Calculated properties

* Br abstraction from ZrBr4* by adsorbed Al(CH3CH(CH2)CH3)2, giving Al(CH3CH(CH2)CH3)2Br* and ZrBr3*, on D023-structured ZrAl3(110) with Al termination: RPBE//rev-vdW-DF2 (remark: this method puts whole depositions too far uphill) reaction energy (each species adsorbed separately) 0.46 eV
* Zn-Ti co-doped h-BN-like AlN (16.7% Zn, 16.7% Ti of cation sites), constrained to be planar, +2% biaxial strain relative to the wurtzite phase's (0001) plane, one Al32Zn8Ti8N48 SQS cell: PBEsol (remark: not checked against measurements) energy relative to the wurtzite film 169.0 meV per formula unit
* aqueous-phase TS2 for Si-N bond dissociation of the silicon nitride cluster Si(NHSiH3)2(OH)-NHSiH3 by HF accompanied by HCl, 3 further explicit waters, etchant at 1 mol/L, its parts already together, associative path; at this point: H transfer: B3LYP-D4/C-PCM Si-N distance (bond to the leaving group) 1.997 Å
* 4H-silicon carbide, complex formed by carbon-site nitrogen and a vacancy on the carbon sublattice, at the h site of C and the k site of C, spin moment 1 μB in charge state 0 and 0 μB in charge state -1: HSE06 + one-dimensional multiphonon theory (remark: such values missed their lab check badly, and real capture can be far faster) direct multiphonon capture cross-section at 300 K (electron capture at charge 0) 1.2e-17 cm², direct multiphonon capture cross-section at 150 K (electron capture at charge 0) 1.1e-17 cm², direct multiphonon capture cross-section at 450 K (electron capture at charge 0) 1.5e-17 cm², direct multiphonon capture coefficient at 300 K (electron capture at charge 0) 2.3e-10 cm³/s, activation energy of the capture cross-section near 300 K (electron capture at charge 0) 0.01 eV
* Hf2Si2O5N2 in non-crystalline form, reaction Hf-N + HCl → Hf-Cl + H-N of one molecule with one Hf-N bond, at one 2.17 Å bond picked as typical, with the attacked Hf bonded to 3 N and 5 O, and the leaving N to 1 Si and 3 Hf at angles of 90°, 109° and 125° to the bond, before the molecule comes: r²SCAN+rVV10 (remark: a learned potential made the glass) Bader charge of the attacked Hf 2.52 e, Bader charge of the leaving N -1.97 e
* amorphous Si2N2O surface bearing 1.7 NH2 groups, 3.4 OH groups and 3.4 NH groups per square nanometer, etch step (*NH)2(*O)Si(OH) + HF(g) + NH3(g) → (*NH)2(*O)SiF + H2O(g) + NH3(g) (HF replacing OH, with NH3 as the proton's relay), cleavage of the 1.62 Å bond of the Si initially coordinated by O at 1.62 and 1.66 Å and N at 1.70 and 1.73 Å, cell area 1.18 nm²: rev-vdW-DF2//r²SCAN+rVV10 (remark: r2SCAN+rVV10 missed its lab check on barriers; a higher saddle may lie on the way; its edge-sharing tetrahedra may be unusually reactive; one patch of a glass that a learned potential made; one site of one small amorphous model; the saddle covers only a later part of the step; the surface is metastable, as it has a lower form) transition-state energy (relative to the separated reactants) -0.36 eV
* monoclinic gallium(III) oxide, complex formed by gallium-site silicon and an oxygen self-interstitial, q = +1, Ga (4-fold) and O (3-fold) sites, Cs symmetry: HSE06 at r²SCAN's lattice mean distance from Si to 4 O neighbours (for the defect's Si) 1.633 Å, bond length O-O (at the defect) 1.403 Å
* a-GaZnO (Ga:Zn = 1:2), O atom (bonded to 2 Ga and 1 Zn; 2.82 Å from the defect) at an O vacancy holding one H (charge +1; as H on metal; the missing O was bonded to 1 Ga and 3 Zn; nearest metals Ga at 1.8 Å, Zn at 2.0 Å, Zn at 2.3 Å, Zn at 3.1 Å and Ga at 3.4 Å): LAK on r²SCAN geometries (remark: such values missed their lab check; a learned potential made the glass; includes a lasting rearrangement of the glass) quadrupole coupling C_Q of ¹⁷O 4.66 MHz
* SiH4* ⟶ SiH3* + H* on a 17.7 nm⁻² Pt-precovered, Si-terminated PtSi(011) surface (b < a < c), 1.58 nm² surface supercell: RPBE//rev-vdW-DF2 (remark: the saddle has no imaginary mode on a rigid slab; it binds differently on the clean surface) energy of the transition state less that on the clean surface, both relative to the gas -0.32 eV
* alpha-aluminum oxide, complex formed by aluminum-site carbon and aluminum-site zinc, charge +1, spin 1/2, about C1 symmetry, nucleus: Al with 6 O at 1.86 to 1.96 Å, 1.91 Å from the atom with the most spin: HSE06 quadrupole coupling eQVzz/h of ²⁷Al 1.86 MHz, field-gradient asymmetry η 0.72, net spin on the atom (in its Voronoi cell) -0.006 electrons, net s spin on the atom (in its PAW sphere) -0.002 electrons, net p spin on the atom (in its PAW sphere) -0.004 electrons, net d spin on the atom (in its PAW sphere) -0.002 electrons
* amorphous indium gallium zinc oxide with an atomic ratio of In:Ga:Zn = 2:1:2, O atom (neighbours In at 2.09 Å (which has 4 O), In at 2.12 Å (5 O), Zn at 2.17 Å (4 O), In at 2.18 Å (5 O); 2.32 Å from the defect) at an O vacancy (charge +2; the missing O was bonded to 2 In, 1 Ga and 1 Zn; nearest metals Ga at 2.1 Å, Zn at 2.4 Å, In at 2.4 Å, In at 2.7 Å and Ga at 3.0 Å): LAK ΔSCF on r²SCAN geometries (remark: not checked against measurements; a learned potential made the glass; includes a lasting rearrangement of the glass; without the cell's charged background, about 0.2 eV higher per unit of positive charge) core-level O 1s binding-energy shift (relative to its element's mean in the defect-free film) 0.49 eV
* amorphous indium gallium zinc oxide with an atomic ratio of In:Ga:Zn = 1:4:1, O atom (bonded to 1 In, 2 Ga and 1 Zn; to 1 In and 2 Ga without the defect; 2.96 Å from the defect) at an O vacancy holding one H (charge +1; as H on metal; the missing O was bonded to 2 Ga and 1 Zn; nearest metals Zn at 1.6 Å, Ga at 1.7 Å, Ga at 3.1 Å, Ga at 3.1 Å and Ga at 3.3 Å): HSE06 on r²SCAN geometries (remark: such values missed their lab check; a learned potential made the glass) quadrupole coupling C_Q of ¹⁷O 4.84 MHz
* molybdenum thermal ALD on Mo(110), precursor Mo(CO)6, second reactant HI, third reactant H2, doses: 10 Pa for 2 s then 100 Pa for 10 s then 100 Pa for 10 s, with 5 s purges: a mean-field microkinetic model on rev-vdW-DF2 (worse than guessing on published processes) (remark: this model missed its lab check; the model has no sink for the precursor's carbon, so any that stays limits growth; saturation is unsure, as dense layers rebuild the surface; unlimited, CVD-like growth from an endless supply of gas, with solid C favoured; the precursor alone deposits more if its residues can form a compound; not yet steady) net Mo growth per cycle (300 °C) 11000 atoms/nm²
* bare Si0.5Ge0.5(100) in the p(2×2) buckled-dimer reconstruction, C atom (in C8H13Pt; bonded to H and 2 C; C-C 1.37 to 1.45 Å) of reacted Pt(MeCp)Me3 (split into C8H13Pt (on Ge and Si) and CH3 (on Si)), θ = 0.82 nm⁻²: r²SCAN on r²SCAN+rVV10 geometries (remark: one random arrangement of the alloy; other products may be lower; less sure, as electrons probably drifted into a level that the hole pulls down) Bader charge of C (with the core hole, counting its charge) -1.24 e, adsorbate's gain of Bader electrons with the core hole (which overstates the charge transfer) 0.38
* amorphous In-Ga-Zn oxide (In:Ga:Zn = 2:1:1), O atom (neighbours Ga at 1.85 Å (which has 4 O), Zn at 1.91 Å (4 O), In at 2.23 Å (5 O), In at 2.24 Å (6 O); 3.13 Å from the defect) at an O vacancy (charge +2; the missing O was bonded to 1 In and 2 Ga; nearest metals Ga at 1.7 Å, Ga at 2.2 Å, In at 2.3 Å, Zn at 3.1 Å and In at 3.3 Å): r²SCAN (remark: such values missed their lab check; a learned potential made the glass; includes a lasting rearrangement of the glass; the sign means little, as η is near 1) quadrupole coupling C_Q of ¹⁷O 0.95 MHz, field-gradient asymmetry η 0.93
* SiMe3(OH) adsorbed on bare monoclinic HfO2(-111), molecularly adsorbed at 0.76 per nm²: r²SCAN+rVV10 (remark: at best metastable, as a reacted form is lower in r2SCAN+rVV10) net Bader charge on the adsorbate 0.02 e, vacuum level shift on adsorption -0.58 eV